r2SCAN+rVV10 predicts that Bi₂OS₂(001) with a HfTe₂(0001) overlayer (remark: this method failed a lab check: work of separation) has a separation work of 0.31 J/m².

r2SCAN with hybrid band edges predicts that the amorphous Al₀.₈Nb₀.₂O₁.₇/GaN interface (remark: a learned potential made the glass; this method failed a lab check: barrier for electrons) has an E_c(Al₀.₈Nb₀.₂O₁.₇) - E_c(GaN) of 2.106 eV.

r2SCAN+rVV10 predicts that Sr₂Ta₂O₇(010) with an Al₂TiO₅(010) overlayer has a separation work of 0.47 J/m², a shortest interfacial contact distance of 2.64 Å and an interface dipole Δ of -0.73 eV.

r2SCAN+rVV10 gives I-4 Ni3P(110) on R-3m Y2C(0001) a separation work of 3.15 J/m², a shortest interfacial contact distance of 2.66 Å and a work function of Ni₃P minus that of Y₂C of 0.88 eV.

r2SCAN+rVV10 predicts that Mo₅Si₃(100) with a CuAl₂(101) overlayer has a separation work of 3.74 J/m², a shortest interfacial contact distance of 2.29 Å and a work function of CuAl₂ minus that of Mo₅Si₃ of 0.30 eV.

r2SCAN+rVV10 with HSE06 band edges predicts that GeSb₂Te₄(0001) on KF(100) has an E_v(GeSb₂Te₄) - E_v(KF) of 3.45 eV.

r2SCAN gives the amorphous Y₀.₉Nb₀.₁O₁.₆/GaN interface (remark: a learned potential made the glass) a dielectric layer mass density of 4.962 g/cm^3 and an electronic contribution to the insulator's dielectric constant of 3.912.

r2SCAN+rVV10 with HSE06 band edges predicts that I4/mcm Nb5Si3(110) on F-43m InP(110) (remark: this method failed a lab check: a barrier's change between two metals on one substrate) has an n-type barrier height of 0.62 eV and a p-type barrier height of 0.76 eV.